First-principles data

Formula & System & Theory & Remark & Result \\
\hline
Ge segregated at the Σ9 (221)[1$\bar{1}$0] symmetric tilt grain boundary in bcc Mo & areal solute density 1/0.89 nm⁻² & DFT-r2SCAN & this method missed its lab check & min E$_{seg}$ vs. substitutional solute in bulk Mo (E$_{seg}$ < 0: segregation favored) -1.28 eV \\
Ag segregated to the coincidence interface between Mo(110) and Si-terminated 3C-SiC(111) & solute coverage 1 atom per 0.84 nm², 6:5 coincidence cell, 19.5° rotation, SiC strained 2.3% and 0.2% & DFT-r2SCAN & not checked against measurements; an idealized interface, with no sites tried inside the SiC & min E$_{seg}$ vs. substitutional solute in bulk Mo (E$_{seg}$ < 0: segregation favored) -0.87 eV \\
Ga at the Mo(110)/TiN(111) coincidence interface with Ti-terminated TiN & substituting on the most compressed Mo site, one solute atom per 0.98 nm², matched at 14:13 surface cells, rotated by 0.8°, TiN strained by 0.2% and -2.7% & DFT-r2SCAN & not checked against measurements; an idealized interface, with no sites tried inside the TiN & solute segregation energy, referenced to a substitutional site in bulk Mo (negative values favour segregation) 0.18 eV \\
Cl segregant at the coincidence interface between Mo(110) and β-Si$_3$N$_4$(0001) & substitutional on Mo (1.3 Å from the interface plane, one solute per 1.05 nm²), 15:2 commensurate cells, misorientation 19.5°, Si$_3$N$_4$ strains 3.6% and 1.5% & DFT-r2SCAN & not checked against measurements; an idealized interface, with no sites tried inside the Si3N4; a lower structure may exist; a lower, rearranged form isn't counted & solute segregation energy, referenced to a substitutional site in bulk Mo (negative values favour segregation) -2.13 eV \\
Zn at the Mo(110)/α-quartz SiO$_2$(0001) coincidence interface with O-terminated SiO$_2$ & solute coverage 1 atom per 1.19 nm², 17:6 coincidence cell, 4.7° rotation, SiO$_2$ strained -0.9% and -4.3% & RPBE & not checked against measurements; an idealized interface, with no sites tried inside the SiO2; the partner has distorted & min E$_{seg}$ vs. substitutional solute in bulk Mo (E$_{seg}$ < 0: segregation favored) -0.81 eV \\
nickel at the coincidence-lattice interface of molybdenum (110) with the tantalum-terminated (0001) face of WC-type TaN & solute coverage 1 atom per 1.05 nm², 15:14 coincidence cell, 0.4° rotation, TaN strained 1.4% and -0.7% & DFT-r2SCAN & not checked against measurements; an idealized interface, with no sites tried inside the TaN & min E$_{seg}$ vs. substitutional solute in bulk Mo (E$_{seg}$ < 0: segregation favored) -0.51 eV \\
Cr at the coincidence interface of Mo(110) with bcc Ta(110) & substituting on the most open Mo site, one solute atom per 0.63 nm², matched at 9:8 surface cells, rotated by 19.5°, Ta strained by 1.1% and 1.1% & DFT-r2SCAN & not checked against measurements; an idealized interface, with no sites tried inside the Ta; an atom of the conductor has entered the other material & solute segregation energy, referenced to a substitutional site in bulk Mo (negative values favour segregation) -0.26 eV \\
Sn solute at the CSL-matched Mo(110)‖Ti(0001) interface & 1 solute per 1.05 nm², 15:14 surface unit cell match, twist angle 0.4°, Ti strain 1.4% and -0.6% & DFT-PBEsol & not checked against measurements; an idealized interface, with no sites tried inside the Ti; the partner has distorted; a lower, rearranged form isn't counted & min E$_{seg}$ vs. substitutional solute in bulk Mo (E$_{seg}$ < 0: segregation favored) -0.64 eV \\